When the gas-phase abstraction Ru(EtCp)(dmpd) + OH → Ru(cyclo[C(CHCH3)CHCHCHCH])(dmpd) + H2O (dmpd: 2,4-dimethylpentadienyl) is calculated with ωB97X-D3(BJ), the entropy of reaction at 298 K and 1 bar is 23.2 J/(mol K) and the ΔZPVE from reactants to products is -4.9 kJ/mol.